anatase TiO2 [I41/amd], Co on Ti's site, net spin 3 μB at charge +2 and 2 μB at charge +1, in a metastable form at charge +1
functional: DFT (r2SCAN)
remark: the same atoms are lower as another defect; the spin is unsure; such values missed their lab check
E(q = +1, Req of q = +2) − E(q = +1, Req of q = +1): 0.93 eV

aluminum arsenide (AlAs), H interstitial, net spin 0 μB at charge +1 and 1 μB at charge 0
functional: HISS
remark: one charge is never the lowest (negative U); such values missed their lab check
E(q = +1, Req of q = 0) − E(q = +1, Req of q = +1): 1.97 eV

wurtzite AlN [P63mc], interstitial O, net spin 1 μB at charge +1 and 0 μB at charge 0
functional: DD-r2SCAN
remark: the same atoms are lower as another defect; such values missed their lab check
E(q = +1, Req of q = 0) − E(q = +1, Req of q = +1): 1.55 eV
Huang–Rhys factor in charge state +1, starting from the geometry of charge state 0: 34
1D effective phonon energy ħΩ, charge +1, +1/0 CCD: 42 meV
E(q = 0, Req of q = +1) − E(q = 0, Req of q = 0): 1.39 eV
Huang–Rhys factor in charge state 0, starting from the geometry of charge state +1: 24
1D effective phonon energy ħΩ, charge 0, +1/0 CCD: 53 meV

zinc oxide (ZnO), Se dopant on an O site, net spin 1 μB at charge +1 and 0 μB at charge 0
functional: DD-r2SCAN
remark: such values missed their lab check
E(q = +1, Req of q = 0) − E(q = +1, Req of q = +1): 0.55 eV
Huang–Rhys factor in charge state +1, starting from the geometry of charge state 0: 18
1D effective phonon energy ħΩ, charge +1, +1/0 CCD: 23 meV
E(q = 0, Req of q = +1) − E(q = 0, Req of q = 0): 0.68 eV
Huang–Rhys factor in charge state 0, starting from the geometry of charge state +1: 20
1D effective phonon energy ħΩ, charge 0, +1/0 CCD: 27 meV

cubic BAs [F-43m], Cr on B's site, net spin 2 μB at charge +1 and 3 μB at charge 0
functional: DD-r2SCAN
remark: may be a broken-symmetry spin state; such values missed their lab check
E(q = +1, Req of q = 0) − E(q = +1, Req of q = +1): 0.20 eV
Huang–Rhys factor in charge state +1, starting from the geometry of charge state 0: 13
1D effective phonon energy ħΩ, charge +1, +1/0 CCD: 16 meV
E(q = 0, Req of q = +1) − E(q = 0, Req of q = 0): 0.19 eV
Huang–Rhys factor in charge state 0, starting from the geometry of charge state +1: 12
1D effective phonon energy ħΩ, charge 0, +1/0 CCD: 16 meV

β-silicon nitride [P63/m], H–O defect pair (H_i–O_N), on the N site with 3 Si neighbours at a mean 1.73 Å, net spin 0 μB at charge +2 and 1 μB at charge +1
functional: DD-r2SCAN
remark: one charge is never the lowest (negative U); the pair isn't bound at some charges; such values missed their lab check
E(q = +2, Req of q = +1) − E(q = +2, Req of q = +2): 2.15 eV
Huang–Rhys factor in charge state +2, starting from the geometry of charge state +1: 36
1D effective phonon energy ħΩ, charge +2, +2/+1 CCD: 56 meV
E(q = +1, Req of q = +2) − E(q = +1, Req of q = +1): 1.70 eV
Huang–Rhys factor in charge state +1, starting from the geometry of charge state +2: 37
1D effective phonon energy ħΩ, charge +1, +2/+1 CCD: 42 meV

cubic Y2O3 [Ia-3], Bi on Y's site, on the Y site with 6 O neighbours at a mean 2.28 Å, net spin 1 μB at charge -1 and 0 μB at charge -2, in a metastable form at charge -1
functional: DFT (r2SCAN)
remark: one charge is never the lowest (negative U); such values missed their lab check
E(q = -1, Req of q = -2) − E(q = -1, Req of q = -1): 1.06 eV
Huang–Rhys factor in charge state -1, starting from the geometry of charge state -2: 43
1D effective phonon energy ħΩ, charge -1, -1/-2 CCD: 20 meV
E(q = -2, Req of q = -1) − E(q = -2, Req of q = -2): 1.14 eV
Huang–Rhys factor in charge state -2, starting from the geometry of charge state -1: 45
1D effective phonon energy ħΩ, charge -2, -1/-2 CCD: 21 meV

zinc-blende GeSi [F-43m], Ce on Ge's site
functional: r2SCAN with HSE06 band edges
remark: a charge may not be stable; not converged with the cell's size; not checked against measurements
Franck–Condon shift for electron capture at charge 0: 0.17 eV
lower-bound Huang-Rhys factor for capture of an electron by the defect with charge 0: 8.2
classical barrier for nonradiative electron capture in the 0 charge state: 0.34 eV
emission linewidth at room temperature for electron capture by the 0 charge state: 0.23 eV

silicon (Si), F–Sb defect pair (F_i–Sb_Si), net spin 0 μB at charge +2 and 1 μB at charge +1
functional: DD-r2SCAN
remark: one charge is never the lowest (negative U); the pair isn't bound at some charges; such values missed their lab check
E(q = +2, Req of q = +1) − E(q = +2, Req of q = +2): 0.23 eV
Huang–Rhys factor in charge state +2, starting from the geometry of charge state +1: 8.2
1D effective phonon energy ħΩ, charge +2, +2/+1 CCD: 28 meV
1D effective phonon energy ħΩ, charge +1, +2/+1 CCD: 15 meV
photoluminescence linewidth at 0 K for recombination of a valence-band hole with the defect in charge state +1: 0.20 eV

gallium phosphide (GaP), Hf dopant on a Ga site, net spin 0 μB at charge +1 and 1 μB at charge 0
functional: DD-r2SCAN
remark: such values missed their lab check
E(q = +1, Req of q = 0) − E(q = +1, Req of q = +1): 0.09 eV
Huang–Rhys factor in charge state +1, starting from the geometry of charge state 0: 3.9
1D effective phonon energy ħΩ, charge +1, +1/0 CCD: 21 meV
E(q = 0, Req of q = +1) − E(q = 0, Req of q = 0): 0.09 eV
Huang–Rhys factor in charge state 0, starting from the geometry of charge state +1: 3.7
1D effective phonon energy ħΩ, charge 0, +1/0 CCD: 21 meV

3C-SiC [F-43m], Zn on Si's site, net spin 2 μB at charge 0 and 1 μB at charge -1
functional: HISS
remark: such values missed their lab check
E(q = 0, Req of q = -1) − E(q = 0, Req of q = 0): 0.39 eV
Huang–Rhys factor in charge state 0, starting from the geometry of charge state -1: 7.8
1D effective phonon energy ħΩ, charge 0, 0/-1 CCD: 43 meV
E(q = -1, Req of q = 0) − E(q = -1, Req of q = -1): 0.45 eV
Huang–Rhys factor in charge state -1, starting from the geometry of charge state 0: 7.9
1D effective phonon energy ħΩ, charge -1, 0/-1 CCD: 51 meV

α-quartz silica, F–C defect pair (F_O–C_O), net spin 1 μB at charge +2 and 0 μB at charge +1, in a metastable form at charge +1
functional: DD-r2SCAN
remark: one charge is never the lowest (negative U); a lower electronic state was found; the pair isn't bound at some charges; such values missed their lab check
E(q = +2, Req of q = +1) − E(q = +2, Req of q = +2): 2.31 eV
E(q = +1, Req of q = +2) − E(q = +1, Req of q = +1): 2.58 eV

gallium arsenide (GaAs), vacancy–Be defect pair (V_As–Be_Ga), net spin 1 μB at charge +1 and 0 μB at charge 0, in a metastable form at charge +1 and 0
functional: hybrid DFT (HSE06)
remark: one charge is never the lowest (negative U); from an extrapolated curve; such values missed their lab check
E(q = +1, Req of q = 0) − E(q = +1, Req of q = +1): 0.70 eV

bixbyite indium(III) oxide [Ia-3], vacancy–Mg defect pair (V_In–Mg_In), on the In site with 6 O neighbours at a mean 2.18 Å and the In site with 6 O neighbours at a mean 2.19 Å, net spin 2 μB at charge 0 and 1 μB at charge -1
functional: DD-r2SCAN
remark: such values missed their lab check
E(q = 0, Req of q = -1) − E(q = 0, Req of q = 0): 1.41 eV

m-hafnia, Si–Nb defect pair (Si_Hf–Nb_Hf), net spin 1 μB at charge -2 and 2 μB at charge -3
functional: DFT (r2SCAN)
remark: may be a broken-symmetry spin state; the pair isn't bound at some charges; from an extrapolated curve; such values missed their lab check
E(q = -3, Req of q = -2) − E(q = -3, Req of q = -3): 0.83 eV
Huang–Rhys factor in charge state -3, starting from the geometry of charge state -2: 17

rutile SnO2 [P42/mnm], N on O's site, net spin 1 μB at charge 0 and 0 μB at charge -1
functional: DFT (r2SCAN)
remark: such values missed their lab check
E(q = 0, Req of q = -1) − E(q = 0, Req of q = 0): 0.95 eV
Huang–Rhys factor in charge state 0, starting from the geometry of charge state -1: 25
1D effective phonon energy ħΩ, charge 0, 0/-1 CCD: 31 meV
E(q = -1, Req of q = 0) − E(q = -1, Req of q = -1): 0.96 eV
Huang–Rhys factor in charge state -1, starting from the geometry of charge state 0: 24
1D effective phonon energy ħΩ, charge -1, 0/-1 CCD: 34 meV

MgO [Fm-3m], N on O's site, net spin 1 μB at charge +4 and 0 μB at charge +3
functional: hybrid DFT (HSE06)
remark: it has rearranged away from the named sites; an unsure charge correction; such values missed their lab check
E(q = +4, Req of q = +3) − E(q = +4, Req of q = +4): 1.56 eV
Huang–Rhys factor in charge state +4, starting from the geometry of charge state +3: 21
1D effective phonon energy ħΩ, charge +4, +4/+3 CCD: 70 meV
E(q = +3, Req of q = +4) − E(q = +3, Req of q = +3): 1.67 eV
Huang–Rhys factor in charge state +3, starting from the geometry of charge state +4: 24
1D effective phonon energy ħΩ, charge +3, +4/+3 CCD: 64 meV

monoclinic zirconium dioxide, As dopant on a Zr site, net spin 0 μB at charge +1 and 1 μB at charge 0
functional: HISS
remark: one charge is never the lowest (negative U); such values missed their lab check
E(q = +1, Req of q = 0) − E(q = +1, Req of q = +1): 2.35 eV
E(q = 0, Req of q = +1) − E(q = 0, Req of q = 0): 2.40 eV

IGZO (InGaZnO4) [P2/m], Zn–W defect pair (Zn_Ga–W_In), with its cations ordered, on the In site with 6 O neighbours at a mean 2.19 Å, net spin 1 μB at charge +1 and 2 μB at charge 0, in a metastable form at charge +1
functional: DD-r2SCAN
remark: such values missed their lab check
E(q = +1, Req of q = 0) − E(q = +1, Req of q = +1): 0.99 eV
Huang–Rhys factor in charge state +1, starting from the geometry of charge state 0: 21
1D effective phonon energy ħΩ, charge +1, +1/0 CCD: 43 meV
E(q = 0, Req of q = +1) − E(q = 0, Req of q = 0): 1.00 eV
Huang–Rhys factor in charge state 0, starting from the geometry of charge state +1: 21
1D effective phonon energy ħΩ, charge 0, +1/0 CCD: 42 meV

HZO (HfZrO4) [Pc], H–W defect pair (H_i–W_Hf), net spin 2 μB at charge +1 and 1 μB at charge 0, in a metastable form at charge +1
functional: hybrid DFT (HSE06)
remark: a lower electronic state was found; from an extrapolated curve; such values missed their lab check
E(q = 0, Req of q = +1) − E(q = 0, Req of q = 0): 2.18 eV

CuAu-I ordered InGaAs2 [P-4m2], As on the Ga site, net spin 1 μB at charge +1 and 0 μB at charge 0
functional: HISS
remark: such values missed their lab check
E(q = +1, Req of q = 0) − E(q = +1, Req of q = +1): 0.13 eV
Huang–Rhys factor in charge state +1, starting from the geometry of charge state 0: 8.5
1D effective phonon energy ħΩ, charge +1, +1/0 CCD: 15 meV
E(q = 0, Req of q = +1) − E(q = 0, Req of q = 0): 0.14 eV
Huang–Rhys factor in charge state 0, starting from the geometry of charge state +1: 8.5
1D effective phonon energy ħΩ, charge 0, +1/0 CCD: 15 meV

calcium fluoride (CaF2) [Fm-3m], H interstitial, net spin 0 μB at charge +1 and 1 μB at charge 0
functional: DD-r2SCAN
remark: one charge is never the lowest (negative U); from an extrapolated curve; such values missed their lab check
E(q = 0, Req of q = +1) − E(q = 0, Req of q = 0): 7.38 eV

alpha-aluminum oxide [R-3c], H–Mg defect pair (H_i–Mg_Al), net spin 0 μB at charge 0 and 1 μB at charge -1, in a metastable form at charge 0
functional: HISS
remark: one charge is never the lowest (negative U); such values missed their lab check
E(q = 0, Req of q = -1) − E(q = 0, Req of q = 0): 4.66 eV

gallium nitride (GaN), F–Li defect pair (F_i–Li_Ga), net spin 0 μB at charge -1 and 1 μB at charge -2
functional: hybrid DFT (HSE06)
remark: a lower electronic state was found; such values missed their lab check
E(q = -1, Req of q = -2) − E(q = -1, Req of q = -1): 2.12 eV

rhombohedral LAO [R-3c], Ti dopant on an Al site, net spin 0 μB at charge +1 and 1 μB at charge 0
functional: DD-r2SCAN
remark: such values missed their lab check
E(q = +1, Req of q = 0) − E(q = +1, Req of q = +1): 1.08 eV
Huang–Rhys factor in charge state +1, starting from the geometry of charge state 0: 21
1D effective phonon energy ħΩ, charge +1, +1/0 CCD: 44 meV
E(q = 0, Req of q = +1) − E(q = 0, Req of q = 0): 1.08 eV
Huang–Rhys factor in charge state 0, starting from the geometry of charge state +1: 21
1D effective phonon energy ħΩ, charge 0, +1/0 CCD: 44 meV

hexagonal lanthana, C dopant on an O site, net spin 1 μB at charge +5 and 0 μB at charge +4, in a metastable form at charge +4
functional: DD-r2SCAN
remark: one charge is never the lowest (negative U); an unsure charge correction; such values missed their lab check
E(q = +5, Req of q = +4) − E(q = +5, Req of q = +5): 1.71 eV
Huang–Rhys factor in charge state +5, starting from the geometry of charge state +4: 42
1D effective phonon energy ħΩ, charge +5, +5/+4 CCD: 38 meV
E(q = +4, Req of q = +5) − E(q = +4, Req of q = +4): 1.51 eV
Huang–Rhys factor in charge state +4, starting from the geometry of charge state +5: 35
1D effective phonon energy ħΩ, charge +4, +5/+4 CCD: 40 meV

hafnon (hafnium silicate), Co dopant on a Hf site, net spin 4 μB at charge -1 and 3 μB at charge -2
functional: HISS
remark: such values missed their lab check
E(q = -1, Req of q = -2) − E(q = -1, Req of q = -1): 1.09 eV
Huang–Rhys factor in charge state -1, starting from the geometry of charge state -2: 24
1D effective phonon energy ħΩ, charge -1, -1/-2 CCD: 38 meV
E(q = -2, Req of q = -1) − E(q = -2, Req of q = -2): 1.10 eV
Huang–Rhys factor in charge state -2, starting from the geometry of charge state -1: 27
1D effective phonon energy ħΩ, charge -2, -1/-2 CCD: 33 meV

β-gallium(III) oxide, O–H defect pair (O_i–H_i), net spin 0 μB at charge +1 and 1 μB at charge 0
functional: HISS
remark: a lower electronic state was found; one charge is never the lowest (negative U); such values missed their lab check
E(q = +1, Req of q = 0) − E(q = +1, Req of q = +1): 3.84 eV

zinc-blende ZnS [F-43m], Pb dopant on a Zn site, net spin 1 μB at charge +1 and 0 μB at charge 0
functional: hybrid DFT (HSE06)
remark: such values missed their lab check
E(q = +1, Req of q = 0) − E(q = +1, Req of q = +1): 0.41 eV
Huang–Rhys factor in charge state +1, starting from the geometry of charge state 0: 13
1D effective phonon energy ħΩ, charge +1, +1/0 CCD: 30 meV
E(q = 0, Req of q = +1) − E(q = 0, Req of q = 0): 0.46 eV
Huang–Rhys factor in charge state 0, starting from the geometry of charge state +1: 14
1D effective phonon energy ħΩ, charge 0, +1/0 CCD: 31 meV

Ga7AlAs8 [F-43m], Ni on Ga's site, an ordered alloy, on the 4a site with 4 As neighbours at a mean 2.46 Å
functional: r2SCAN with HSE06 band edges
remark: unreliable, as a larger cell changes the relaxation energy greatly; this method missed its lab check on levels
Franck–Condon shift for electron capture at charge 0: 0.13 eV
avg. phonon energy (e⁻ capture at q = 0): 21 meV

zinc-blende boron nitride, Mn dopant on a B site, net spin 3 μB at charge +1 and 4 μB at charge 0, in a metastable form at charge +1
functional: DFT (r2SCAN)
remark: a lower electronic state was found; such values missed their lab check
E(q = +1, Req of q = 0) − E(q = +1, Req of q = +1): 0.53 eV
Huang–Rhys factor in charge state +1, starting from the geometry of charge state 0: 7.3
1D effective phonon energy ħΩ, charge +1, +1/0 CCD: 60 meV
E(q = 0, Req of q = +1) − E(q = 0, Req of q = 0): 0.55 eV
Huang–Rhys factor in charge state 0, starting from the geometry of charge state +1: 7.3
1D effective phonon energy ħΩ, charge 0, +1/0 CCD: 63 meV

carbon (C) [Fd-3m], substitutional Y atom, net spin 0 μB at charge +1 and 1 μB at charge 0
functional: DD-r2SCAN
remark: the spin is unsure; may be a broken-symmetry spin state; such values missed their lab check
E(q = +1, Req of q = 0) − E(q = +1, Req of q = +1): 0.10 eV
Huang–Rhys factor in charge state +1, starting from the geometry of charge state 0: 0.89
1D effective phonon energy ħΩ, charge +1, +1/0 CCD: 116 meV
E(q = 0, Req of q = +1) − E(q = 0, Req of q = 0): 0.11 eV
Huang–Rhys factor in charge state 0, starting from the geometry of charge state +1: 0.90
1D effective phonon energy ħΩ, charge 0, +1/0 CCD: 122 meV